DFT results

At the r²SCAN level, a single N atom inserted into amorphous Mo<sub>2</sub>C (mean across supercells) (remark: not checked against measurements; a saddle's energy may be too low, if the glass itself settled; a most stable site has a host atom moved to another place, and a lower one may have been missed; a cell of the glass isn't fully settled; the settled glass's own saddles weren't calculated, which makes the barrier unsure; a learned potential made the glass) shows a ZPE correction to the diffusion activation energy of -0.02 eV.